Computed values

We ran PBEsol on HSE06 geometries on P on In's site next to P on In's site in zinc-blende InP in F-43m (charge -1, spin 1/2, about C1 symmetry, nucleus: In with 4 P at 2.55 to 2.58 Å, 3.83 Å from the atom with the most spin) (remark: this charge is never the stable one) and found that its net spin on the atom (in its Voronoi cell) is 0.019 electrons.

When the La_Hf–V_O complex in HfZrO4 in Pc (polar orthorhombic phase, Hf and Zr in alternate (001) planes, charge +2, spin 1/2, on the O site with 2 Hf and 1 Zr at a mean 2.11 Å, about C1 symmetry, nucleus: Hf with 7 O at 2.09 to 2.20 Å, 2.14 Å from the atom with the most spin) is calculated with DD-PBE0 on HSE06 geometries (remark: the defect's images may have set the spin's place), the net spin on the atom (in its Voronoi cell) is -0.009 electrons.

We ran r2SCAN on HSE06 geometries on the F_O–Si_La complex in A-La2O3 (charge +1, spin 1/2, on the O site with 6 La at a mean 2.73 Å, about C1 symmetry, nucleus: F with 5 La at 2.55 to 2.89 Å, part of the defect, 2.73 Å from the atom with the most spin) (remark: this charge is never the stable one; the cell is far too small for this state) and found that its net spin on the atom (in its Voronoi cell) is 0.002 electrons.

When the Se_Si–Sn_Si complex in diamond cubic Si (charge +1, spin 1/2, about C3v symmetry, nucleus: Si with 4 Si at 2.36 Å, 5.81 Å from the atom with the most spin, mean of 6 alike) is calculated with HSE06 (remark: probably depends on the cell's size), the net spin on the atom (in its Voronoi cell) is 0.007 electrons, the net s spin on the atom (in its PAW sphere) is 0.002 electrons and the net p spin on the atom (in its PAW sphere) is 0.002 electrons.

When the C_Si–Ti_Si complex in 4H-SiC in P6_3mc (4H polytype, charge -1, spin 1/2, on the quasi-cubic site of Si and the quasi-cubic site of Si, about C1 symmetry, nucleus: Ti with 4 C at 2.05 to 2.10 Å, part of the defect and with the most spin) is calculated with DD-PBE0 on HSE06 geometries, the net spin on the atom (in its Voronoi cell) is 0.710 electrons.

When vanadium on the Si site in sinoite (Si2N2O) (charge 0, spin 1/2, about C1 symmetry, nucleus: Si with 1 O at 1.62 Å and 3 N at 1.71 to 1.73 Å, 3.07 Å from the atom with the most spin) is calculated with DD-PBE0 on HSE06 geometries, the net spin on the atom (in its Voronoi cell) is 0.003 electrons.

We ran HSE06 on a Ti_Hf center in orthorhombic HfO2 in Pca2_1 (charge +2, spin 1, about C1 symmetry, nucleus: Ti with 7 O at 1.91 to 2.25 Å, part of the defect, 2.25 Å from the atom with the most spin) (remark: a lower, rearranged state exists; the electron may be partly the host's own) and found that its net spin on the atom (in its Voronoi cell) is -0.058 electrons, its net s spin on the atom (in its PAW sphere) is -0.003 electrons, its net p spin on the atom (in its PAW sphere) is -0.005 electrons and its net d spin on the atom (in its PAW sphere) is -0.055 electrons.

When the Al_Si–Ga_Si complex in α-quartz SiO2 (charge -1, spin 1/2, about C1 symmetry, nucleus: Si with 4 O at 1.58 to 1.62 Å, 3.91 Å from the atom with the most spin) is calculated with HSE06, the net spin on the atom (in its Voronoi cell) is 0.001 electrons and the net d spin on the atom (in its PAW sphere) is 0.001 electrons.

We ran HSE06 on the Ge_Si–Ge_Si complex in β-Si3N4 in P6_3/m (charge -1, spin 1/2, about C1 symmetry, nucleus: Si with 4 N at 1.65 to 1.74 Å, 3.02 Å from the atom with the most spin) (remark: this charge is never the stable one) and found that its net spin on the atom (in its Voronoi cell) is 0.029 electrons, its net s spin on the atom (in its PAW sphere) is 0.004 electrons, its net p spin on the atom (in its PAW sphere) is 0.010 electrons and its net d spin on the atom (in its PAW sphere) is 0.008 electrons.

When As on N's site next to interstitial H in wurtzite GaN in P63mc (charge 0, spin 1/2, about Cs symmetry, nucleus: As with 4 Ga at 2.27 to 2.30 Å, part of the defect, 3.21 Å from the atom with the most spin) is calculated with DD-PBE0 on HSE06 geometries (remark: this charge is never the stable one), the net spin on the atom (in its Voronoi cell) is 0.007 electrons.

When the Sn_Ge–V_Si complex in zinc-blende SiGe in F-43m (an ordered alloy, charge -1, spin 1/2, about Cs symmetry, nucleus: Si with 4 Ge at 2.40 to 2.46 Å, 4.54 Å from the atom with the most spin) is calculated with DD-PBE0 on HSE06 geometries (remark: sensitive to the k-mesh), the net spin on the atom (in its Voronoi cell) is -0.005 electrons.

We ran HSE06 on the O_P–Zn_Ga complex in zinc-blende GaP (charge -1, spin 1/2, about Cs symmetry, nucleus: P with 4 Ga at 2.35 to 2.39 Å, 2.39 Å from the atom with the most spin) (remark: this charge is never the stable one) and found that its net spin on the atom (in its Voronoi cell) is 0.056 electrons, its net s spin on the atom (in its PAW sphere) is 0.005 electrons, its net p spin on the atom (in its PAW sphere) is 0.019 electrons and its net d spin on the atom (in its PAW sphere) is 0.004 electrons.

We ran DD-PBE0 on HSE06 geometries on the F_O–V_Si complex in tetragonal ZrSiO4 in I4_1/amd (charge 0, spin 1/2, about Cs symmetry, nucleus: Si with 4 O at 1.62 to 1.64 Å, 4.33 Å from the atom with the most spin, mean of 2 alike) and found that its net spin on the atom (in its Voronoi cell) is 0.000 electrons.

We ran HSE06 on a Ta_Ga center in cubic GaAs (charge +1, spin 1/2, about D2d symmetry, nucleus: Ga with 4 As at 2.45 Å, 8.02 Å from the atom with the most spin, mean of 8 alike) and found that its net spin on the atom (in its Voronoi cell) is 0.001 electrons.

When Ni on Al's site in alpha-Al2O3 in R-3c (charge -2, spin 1/2, about C1 symmetry, nucleus: Ni with 4 O at 1.97 to 2.24 Å, part of the defect and with the most spin) is calculated with r2SCAN on HSE06 geometries, the net spin on the atom (in its Voronoi cell) is 0.933 electrons.

When a Zn_Y center in cubic Y2O3 (charge -2, spin 1/2, on the Y site with 6 O at a mean 2.28 Å, about C1 symmetry, nucleus: Y with 6 O at 2.25 to 2.36 Å, 3.15 Å from the atom with the most spin) is calculated with r2SCAN on HSE06 geometries (remark: this charge is never the stable one), the net spin on the atom (in its Voronoi cell) is 0.070 electrons.

We ran r2SCAN on HSE06 geometries on the S_Ge–V_Ge complex in Ge-I (at the measured lattice, charge -1, spin 1/2, about Cs symmetry, nucleus: Ge with 4 Ge at 2.45 to 2.46 Å, 4.28 Å from the atom with the most spin, mean of 2 alike) (remark: probably depends on the cell's size; sensitive to the k-mesh) and found that its net spin on the atom (in its Voronoi cell) is 0.021 electrons.

When a Cd_Ga center in β-Ga2O3 (charge +1, spin 1, on the Ga site with 6 O at a mean 2.00 Å, about Cs symmetry, nucleus: Cd with 6 O at 2.06 to 2.20 Å, part of the defect, 2.17 Å from the atom with the most spin) is calculated with PBEsol on HSE06 geometries, the net spin on the atom (in its Voronoi cell) is 0.207 electrons.

We ran DD-PBE0 on HSE06 geometries on the Sc_Zr–V_O complex in monoclinic ZrO2 (charge +2, spin 1/2, on the O site with 3 Zr at a mean 2.09 Å, about C1 symmetry, nucleus: Zr with 6 O at 2.03 to 2.26 Å, 3.61 Å from the atom with the most spin) and found that its net spin on the atom (in its Voronoi cell) is -0.001 electrons.

We ran PBEsol on HSE06 geometries on a Hg_Sn center in tetragonal rutile SnO2 (charge -1, spin 1/2, about C2h symmetry, nucleus: Sn with 6 O at 2.03 to 2.08 Å, 3.74 Å from the atom with the most spin, mean of 4 alike) and found that its net spin on the atom (in its Voronoi cell) is 0.002 electrons.

We ran r2SCAN on HSE06 geometries on Be on C's site next to a vacancy of C in C in Fd-3m (charge +1, spin 1/2, about Cs symmetry, nucleus: C with 4 C at 1.53 to 1.56 Å, 5.97 Å from the atom with the most spin, mean of 2 alike) (remark: may not be the lowest state of this charge) and found that its net spin on the atom (in its Voronoi cell) is 0.019 electrons.

When the S_N–Ti_Al complex in 2H-AlN (charge 0, spin 1, about C3v symmetry, nucleus: Ti with 4 N at 2.04 to 2.42 Å and 1 S at 2.35 Å, part of the defect and with the most spin) is calculated with r2SCAN on HSE06 geometries, the net spin on the atom (in its Voronoi cell) is 1.432 electrons.

We ran HSE06 on the B_Si–F_O complex in zircon-type HfSiO4 (charge -1, spin 1/2, about Cs symmetry, nucleus: B with 3 O at 1.44 to 1.46 Å, part of the defect and with the most spin) (remark: this charge is never the stable one) and found that its net spin on the atom (in its Voronoi cell) is 0.409 electrons, its net s spin on the atom (in its PAW sphere) is 0.041 electrons and its net p spin on the atom (in its PAW sphere) is 0.180 electrons.